DFT results

reaction Rh(C2H4)2(acac)* → Rh(C2H4)(acac)* + C2H4* on Rh(100), acac: acetylacetonate / harmonic transition-state theory on rev-vdW-DF2 (remark: this method missed its lab check on barriers; DFT didn't follow the whole path) / 200 °C forward rate constant, log10(k/s⁻¹) 11.8 / 300 °C forward rate constant, log10(k/s⁻¹) 12.0 / 400 °C forward rate constant, log10(k/s⁻¹) 12.2 / log10 of the reverse rate coefficient in s⁻¹ per surface site at 300 °C, for unit coverages of the reacting species 2.5 / log₁₀ of the surface reaction probability per collision from the gas phase at 300 °C 0.0
the reaction IrO(EtCp)* → IrO* + (EtCp)* on Ir(211) / harmonic transition-state theory on RPBE//rev-vdW-DF2 (remark: an adsorbate's ring lies on the surface, and has nearly left its metal; no saddle, as the path falls straight to the products) / 200 °C forward rate constant, log10(k/s⁻¹) 10.8 / 300 °C forward rate constant, log10(k/s⁻¹) 11.1 / 400 °C forward rate constant, log10(k/s⁻¹) 11.4
HCOOH* → HCOO* + H* on Ru(0001) at a TMM precoverage of 2.9 nm⁻², 1.02 nm² cell, tmm: trimethylenemethane / harmonic transition-state theory on RPBE//rev-vdW-DF2 (remark: the barrier may be too high, as the path starts above the reactants' lowest state; the reactant is unbound in this method, so this means little) / 200 °C forward rate constant, log10(k/s⁻¹) 12.7 / 300 °C forward rate constant, log10(k/s⁻¹) 12.8 / 400 °C forward rate constant, log10(k/s⁻¹) 12.9